Simulation summary

## HfPdCuIn (space group F-43m, No. 216), Au substituting for Pd, 1 in 8
rev-vdW-DF2 results
DOS within ~0.4 eV of E_F: 0.365 states/eV per atom

## Ba3Pd2Cd2 (space group Immm, No. 71)
PBEsol results
remark: doubtful: it relaxed to a cell whose proportions differ from the given one's by over 8%
DOS within ~0.4 eV of E_F: 0.556 states/eV per atom

## Sc6AlN7 (space group R-3), P substituting for N (next to 6 Sc), 1 in 14
r²SCAN results
lattice parameter a: 8.437 Å
unit-cell parameter c: 7.830 Å
average nearest-neighbor distance at the 6-coordinate dopant site: 2.412 Å
relative change in volume per atom: 4.711 %

## SnAg2InBi (space group P3m1, No. 156)
PET-MAD-S 1.6 (machine-learned potential) results
heat of formation: 0.06 eV/atom